compound	space group	case	functional	lowest optical phonon frequency at Γ (imaginary shown as negative) [cm⁻¹]
ZrIrAuAl	F-43m, cubic	-	GGA-PBEsol	29.95
Hf3Te2	I4/mmm	+1.5% biaxial strain in the (001) plane, other dimensions held	HSE06+D3(BJ)	67.43
InAl4Sb3As2	I-4m2, tetragonal	-	LDA	48.75
MgLa2SnO6	R-3, rhombohedral	[0001] axis strained uniaxially by +0.8%	PET-OMAD-S+D3(BJ) (machine-learned potential)	73.19
Ba2Sr2Ca4Si3Ge	I4mm, tetragonal	-	GGA-PBEsol	43.09
In3Al2AsSb4	R3m, rhombohedral	ε_biax = -0.5% in the (0001) plane	GGA-PBEsol	26.86
InHCl	I4/mmm, tetragonal	at 4 GPa	PET-OMAD-S (machine-learned potential)	38.61
YLuV2Se8	I-4, tetragonal	ε_biax = -0.75% in the (001) plane	r²SCAN	43.18
diyttrium carbide electride	-	ε_biax = -1.6% in the (0001) plane	r²SCAN	132.7
SrYPt2Zn2	P-3m1	-	PET-OMat-S (machine-learned potential)	63.87
Na2HgSiS4	I-42m	-	optPBE-vdW	41.98
PbZn3S2Te2	R3m	on the lattice of CdZn3S2Te2	r²SCAN	-25.10